- InGaZnO4 with an amorphous structure, O atom (bonded to 1 In, 1 Ga and 2 Zn; 3.15 Å from the defect) at an O vacancy holding two H (charge 0; as two H on metals; the missing O was bonded to 1 Ga and 2 Zn; nearest metals Zn at 1.5 Å, Zn at 2.7 Å, Zn at 2.8 Å, Zn at 3.5 Å and Ga at 3.5 Å): r2SCAN meta-GGA (remark: not checked against measurements; a learned potential made the glass; the structure isn't a minimum in HSE06; includes a lasting rearrangement of the glass; with the core hole its sign may differ) initial-state O 1s core-level shift (CLS) from the mean O binding energy in the defect-free film -0.14 eV, O 1s binding energy shift without final-state effects, relative to the same atom in the absence of the defect -0.36 eV